Formula & Space group & Case & Functional & Remark & Result \\
\hline
underdense amorphous InGaZnO₄ of density 4.75 g/cm³ & - & O atom (bonded to 2 In and 1 Zn; 3.04 Å from the defect) at interstitial H (charge -1; as H on metal; nearest metals Zn at 1.6 Å, In at 2.5 Å, Zn at 2.7 Å, Zn at 3.0 Å and In at 3.1 Å) & DFT (r2SCAN) & not checked against measurements; a learned potential made the glass; usually not the lowest form at this charge; includes a lasting rearrangement of the glass; without the cell's charged background, about 0.2 eV higher per unit of positive charge; with the core hole its sign may differ & O 1s binding energy shift without final-state effects, relative to the O average in the defect-free film 0.08 eV; initial-state O 1s core-level shift (CLS) from the same atom's binding energy in the pristine structure 0.02 eV \\
amorphous Al2O3 with 7.2 OH per nm² & - & reaction C3H9OSi* + H2 → C3H10OSi + H* at a full inhibitor layer of chlorotrimethylsilane (bound by SiMe3Cl + H* → SiC3H9* + HCl; 2.7 per nm²), 1.11 nm² cell, gas at 10 Pa & transition-state theory on r²SCAN+rVV10 & this method missed its lab check on layers' densities and losses; one patch of a glass that a learned potential made; the slab has a lower form & Arrhenius Ea of the reaction from the adsorbed state at 250 °C 1.68 eV; log10 of the forward prefactor in s⁻¹ at 250 °C, with the adsorbed state as the initial state 11.4; log10 of the forward rate constant from the adsorbed state (s⁻¹) at 250 °C -4.8; log10 γ (γ = reaction probability per collision) at 250 °C -19.6 \\
Lu3NiGa5 & P-62m & r2SCAN structure & DFT (r2SCAN) & - & vF (Fermi-surface average) 5.29 ×10⁵ m/s \\
amorphous SiO2 with 4.1 OH per nm² & - & reaction O-H* + HfCp(NMe2)3 → O-Hf(C5H5)(NMe2)2* + HNMe2 (HfCp(NMe2)3 = (cyclopentadienyl)tris(dimethylamido)hafnium) at a full inhibitor layer of pivalic acid (bound by tBuCOOH + OH* → C5H9O2* + H2O; 2.8 per nm²), less one molecule per cell,, 1.45 nm² cell & optB88-vdW//r²SCAN+rVV10 & not checked against measurements; one patch of a glass that a learned potential made; the separated products may be too high; the slab has a lower form & overall energy change of reaction from isolated reactants to isolated products -1.03 eV \\
F-terminated m-HfO₂(1̄11) (18.3 F nm⁻²) & - & ligand transfer F* + BCl3 → Cl* + BFCl2, which hands Cl to a top Hf atom (originally bonded to 5 F and 3 O; already with 2 Cl in place of as many F; already 2.8 Å from its original site), in-plane supercell area: 1.31 nm2 & r²SCAN+rVV10 & this method missed its lab check on barriers; a higher saddle may lie on the way; other bonds change too; the saddle covers only a later part of the step; the starting surface has a lower form; the surface is metastable, as it has a lower form & TS energy relative to separated reactants -0.59 eV \\
bare Ru(0001) & - & reaction Si(nBu)(OH)3 → C4H11O3Si* + H* (by C-H scission; Si(nBu)(OH)3 = butyltrihydroxysilane), 1.01 nm² cell & rev-vdW-DF2//r²SCAN+rVV10 & r2SCAN+rVV10 missed its lab check on barriers; crowded by its periodic images & activation barrier from the adsorbed state 0.52 eV; TS energy relative to separated reactants -0.81 eV \\
transition state in the aqueous cleavage of the Ge-H bond of GeH(GeH3)2-H (a cluster model of germanium) by HF2⁻ & - & 1 further explicit water, etchant at 1 mol/L, direct path with no adduct; at this point: Ge-F forms, Ge-H breaks and H transfer & ωB97M-V/SMD//B3LYP-D4 & - & Wiberg bond index (WBI) for the Ge-H bond to the departing group 0.41; IAO net charge q(Ge) of the central atom 0.45 e; IAO-derived partial atomic charge on the H being displaced -0.27 e; Wiberg bond order of the Ge–F bond being formed 0.34 \\
monoclinic ordered In₀.₁₂₅Al₀.₈₇₅N & Cm, No. 8 & P interstitial, atomically ordered alloy & G0W0 from r²SCAN + r²SCAN relaxation energies & a lower state may be missing; the host's gap may be too narrow; not converged with the cell's size; not checked against measurements & (0/-1) defect level above the top of the valence band 3.47 eV \\
diamond cubic silicon & - & defect pair of a substitutional Ge dopant and a N interstitial, charge 0, Cs symmetry, local vibrational mode: the 2nd highest of 3 found about its light atoms & PBEsol at r²SCAN's lattice & further local modes may be missing & harmonic frequency calculated in the 64-atom host supercell with one k-point 747 cm^-1 \\
surface reaction MoOCl₄_ads → MoCl₄_ads + O_ads on Mo(110) with 10.7 × 10¹⁴ cm⁻² of preadsorbed O & - & periodic surface cell of 1.12 square nanometres & RPBE//rev-vdW-DF2 & the layer rearranges into a higher form than its reference, and a lower one may exist; a pose with a barely broken bond is lower; an adsorbed state may be short-lived; it may split as it lands; the layer has a lower arrangement that the search missed; the barrier may be far too high, as the path may not begin at the reactant's lowest pose & transition-state energy relative to the adsorbed reactant 1.06 eV \\
4H-silicon carbide & - & Pd incorporated on the Si sublattice, hexagonal Si position in the 4H lattice, charge q = -1, 3 unpaired e⁻, free-carrier scattering omitted, defects at 1E20/cm3, directional avg. & PBEsol (partly with r²SCAN force constants) + T-matrix and Boltzmann transport & the same calculation in r2SCAN missed its lab check on dopants that give free carriers; the defect's scattering is probably a little low; leaves out scattering by the defect's spin or reorientation; from a small supercell, whose images affect the defect strongly & κL at 200 K 229 W m⁻¹ K⁻¹; κL at 400 K 117 W m⁻¹ K⁻¹; κL at 600 K 82.8 W m⁻¹ K⁻¹ \\
β-Si3N4(0001) with 6.0 NH2 and 6.0 NH per nm² & - & band of the antisymmetric N-H stretch of hydrogen-bonded NH2 bonded to Si (one mode per cell) at the reacting site before the step N-MoF5* + N2H4 → N-MoF4(NHNH2)* + HF (earlier: MoF6 binds at N-H and loses F as HF; one surface proton had also moved), 1.5 nm² cell & DFT (PBEsol) & such values missed their lab check in r2SCAN+rVV10 & harmonic vibrational wavenumber ν̃ 3474 cm^-1 \\
Cu/1H-WSe₂ free-standing monolayer with a four-Se vacancy cluster made of two adjacent empty columns (one Cu atom) & - & - & rev-vdW-DF2 on r²SCAN+rVV10 geometries & not checked against measurements; leaving the opening costs more & penetration barrier through the sheet from the landing site 1.36 eV \\
gaseous CH2NHMe & - & name: methylaminomethyl radical & r²SCAN-D4//ωB97X-D3(BJ) & this method's mean absolute error is over its lab check's limit; more diffuse functions might bind the anion more; the ion is at best metastable & EA_ad -0.63 eV \\
cubic copper & Fm3̄m, No. 225 & cleavage fracture along a (111) sheet of H_i defects, H areal density 9.04 nm⁻², i.e. 1 per 2 in-plane primitive cells, uncharged cell, interlayer spacing 2.06 Å at the cut & RPBE on rescaled r²SCAN geometries & not checked against measurements & ideal work of separation to form two relaxed surfaces 1.353 J/m^2 \\
gas-phase reaction e + InF₂(OH) → InF(OH) + F⁺ + 2e & - & - & PBE0-D3(BJ)//ωB97X-D3(BJ) & not checked against measurements & minimum energy thermochemically required for the reaction at 0 K 21.71 eV \\
(111) surface of TiN with a full oxygen overlayer where the next nitrogen layer would lie and hydrogen on every third oxygen atom & - & surface Ti atom (bonded to 3 O, and to 2 F and N of the adsorbate; 0.9 Å above the adsorbate-free surface's top heavy atom) beside reacted NF3 (split into F2N (on Ti) and F (on Ti)), coverage 1.08 × 10¹⁴ cm⁻² & PBEsol ΔSCF on r²SCAN+rVV10 geometries & its lab check passed, but had no case like this; an idealized termination; other products may be lower & Ti 2p3/2 CLS relative to the substrate component 1.25 eV \\
amorphous In-Zn oxide (In:Zn = 5:1) & - & Zn atom (bonded to 5 O; 2.90 Å from the defect) at interstitial H (charge -1; as H on metal; nearest metals In at 1.9 Å, In at 1.9 Å, Zn at 2.8 Å, Zn at 2.9 Å and In at 3.1 Å) & HSE06 on r²SCAN geometries & such values missed their lab check; a learned potential made the glass; usually not the lowest form at this charge; includes a lasting rearrangement of the glass & ⁶⁷Zn quadrupolar coupling constant C_Q -21.7 MHz \\